When Gd-doped wurtzite GaN with Gd on 8.33% of cation sites (film orientation (0001), biaxial strain 0%, one Ga44Gd4N48 SQS, switching path: uniform, via layered hexagonal) is calculated with r2SCAN+rVV10 (remark: 4f levels left out), the V_TS per cation is 23.33 Å^3, the c/a ratio at the transition state is 1.591 and the calculated energy band gap (at the transition state) is 2.2 eV.